First-principles data

MgZn₆O₇ (space group C2/m), +1.2% uniaxial strain along [010] by DFT (PBEsol) → electron effective mass m* 0.20 m₀
LaLuAl₂O₆ (space group I4̄2m) by DFT-LDA → electron effective mass m* 0.70 m₀